First-principles data

[r²SCAN+rVV10] non-crystalline Ge38Se40Te22 (remark: a learned potential made the glass; this method failed its lab check; its conductivities tend to be low): κ_AF at 100 K = 0.135 W/(m·K), κ_AF at 150 K = 0.143 W/(m·K), κ_AF at 200 K = 0.146 W/(m·K), κ_AF at 250 K = 0.148 W/(m·K), κ_AF at 400 K = 0.150 W/(m·K), κ_AF at 500 K = 0.150 W/(m·K)
[a learned potential] non-crystalline Si0.62Al0.23Ta0.15O1.68N0.187: density (d) = 3.232 g/cc, number density n = 69.512 atoms/nm³, average cation coordination = 4.161
[r²SCAN+rVV10] amorphous Ta74Bi14Ti12 oxide (remark: a learned potential made the glass): mass per unit volume = 7.468 g/cc, E = 94.347 GPa, average cation CN = 5.750, mean bond length = 2.018 angstrom, formation energy relative to the pure elements = -2.896 eV per atom
[r²SCAN+rVV10] amorphous B70N30 at 2.633 g/cm³ (remark: a learned potential made the glass; this method failed its lab check; its conductivities tend to be low): harmonic Allen-Feldman heat conductivity at 300 K = 1.77 W/(m·K), coefficient of thermal diffusivity at 300 K = 0.708 mm²/s
[r²SCAN+rVV10] amorphous As37Sb22Te41 (remark: a learned potential made the glass): harmonic lattice specific heat C_V at 100 K = 0.182 J g⁻¹ K⁻¹, harmonic lattice specific heat C_V at 150 K = 0.207 J g⁻¹ K⁻¹, harmonic lattice specific heat C_V at 200 K = 0.217 J g⁻¹ K⁻¹, harmonic lattice specific heat C_V at 250 K = 0.223 J g⁻¹ K⁻¹, harmonic lattice specific heat C_V at 300 K = 0.226 J g⁻¹ K⁻¹, harmonic lattice specific heat C_V at 400 K = 0.229 J g⁻¹ K⁻¹
[r²SCAN+rVV10] non-crystalline 85.1SiO2-12.3ZrO2-2.6La2O3 (mol%) (remark: a learned potential made the glass): volumetric mass density = 2.77 g/cc
[r2SCAN] a-Ta80Ni20 (remark: a learned potential made the glass; some cells are partly ordered; this method failed its lab check): total thermal conductivity κ_tot at T = 300 K = 5.37 W/(m·K), k_e (T = 300 K) = 4.83 W/(m·K), lattice thermal conductivity κ_L at 300 K = 0.54 W/(m·K)
[HSE06] amorphous Y2O3, Hf on Y's site (remark: this method failed its lab check; a learned potential made the glass; the carrier often lies away from the defect): site-to-site standard deviation of the ε(+1/0) transition level relative to the valence band maximum = 0.14 eV, site-to-site standard deviation of the ε(0/-1) transition level relative to the valence band maximum = 0.22 eV, site-to-site standard deviation of the ε(+1/-1) transition level relative to the valence band maximum = 0.15 eV
[HSE06] non-crystalline Zr18.18Al18.18O63.64, Sn dopant on an Al site (SnAl) (remark: this method missed its lab check; a learned potential made the glass): σ[ε_vert(0→+1) − E_VBM] over sites = 0.68 eV, σ[ε_vert(0→-1) − E_VBM] over sites = 0.42 eV, σ[ε_vert(-1→0) − E_VBM] over sites = 0.21 eV
[r²SCAN+rVV10] non-crystalline Si0.75Zr0.25O0.58N0.947 (remark: a learned potential made the glass): harmonic lattice specific heat C_V at 100 K = 0.177 J g⁻¹ K⁻¹, harmonic lattice specific heat C_V at 150 K = 0.300 J g⁻¹ K⁻¹, harmonic lattice specific heat C_V at 200 K = 0.408 J g⁻¹ K⁻¹, harmonic lattice specific heat C_V at 250 K = 0.500 J g⁻¹ K⁻¹, harmonic lattice specific heat C_V at 300 K = 0.576 J g⁻¹ K⁻¹, harmonic lattice specific heat C_V at 400 K = 0.687 J g⁻¹ K⁻¹
[r²SCAN+rVV10] non-crystalline 61HfO2-39TiO2 (mol%) (remark: a learned potential made the glass): average Born effective charge of Hf = 5.22 e, average Born effective charge of O = -2.56 e, average Born effective charge of Ti = 4.91 e
[r²SCAN+rVV10] non-crystalline SiO1.24N0.507 (remark: a learned potential made the glass; the cells have voids; this method failed its lab check; its conductivities tend to be low): κ_AF at 600 K = 1.19 W/(m·K)